Simulation summary

Within DFT-LDA, trigonal NaTiWO4 (space group P3m1) is found to have a net magnetization of 0.09 μ_B/atom. Within DFT (PBEsol), the (010) orthorhombic CoFe surface (space group Cmmm) (6.0 Å film) is found to have a net magnetization of 2.19 μ_B/atom. trigonal Ta4CrW3N8 (space group P3m1) was studied in MS2, where its net magnetization equals 0.15 μ_B/atom. Within r2SCAN meta-GGA, the (11-20) hexagonal FeCo2 surface (space group P-6m2) (3.7 Å film) is found to have a net magnetization of 2.26 μ_B/atom. tetragonal Fe2CoNi2 (space group I4mm) was studied in DFT (PBEsol), where its net magnetization equals 1.63 μ_B/atom. Within PBE+D3(BJ), a sheet of monoclinic SbVSe4 (space group P2/m) (1 layer) (remark: doubtful) is found to have a net magnetization of 0.19 μ_B/atom. monoclinic ZrVSe2Te2 (space group Pm) was studied in r2SCAN meta-GGA, where its net magnetization equals 0.24 μ_B/atom. A sheet of CeLaTeI2 (space group R3m) (1 layer) was studied in PBE+D3(BJ), where its net magnetization equals 0.25 μ_B/atom. Within DFT-LDA, the (110) tetragonal Fe2CoNi surface (space group P4/mmm) (6.8 Å film) is found to have a net magnetization of 1.62 μ_B/atom. Within DFT (PBEsol), the (110) tetragonal VNbO4 surface (space group I41md) (7.0 Å film) is found to have a net magnetization of 0.22 μ_B/atom. Within DFT (PBE), the (111) Cu3Au-type Ni3Mn surface (8.1 Å film) is found to have a net magnetization of 1.29 μ_B/atom. Within DFT (PBE), the (11-20) surface of Co2Pd (space group P-3m1) (5.3 Å film) is found to have a net magnetization of 1.32 μ_B/atom. The (110) surface of cubic manganous sulfide (MnS) (space group Fm-3m) (6.8 Å film) was studied in DFT (PBEsol), where its net magnetization equals 1.76 μ_B/atom. Within DFT (PBEsol), the (11-20) trigonal LiCrPBr surface (space group P3m1) (5.3 Å film) is found to have a net magnetization of 0.75 μ_B/atom. the (100) tetragonal HfVO4 surface (space group P-421m) (9.3 Å film) was studied in DFT (PBEsol), where its net magnetization equals 0.17 μ_B/atom. A sheet of InCrFe2O4Cl4 was studied in HSE03 (remark: not the ground state), where its net magnetization equals 1.08 μ_B/atom.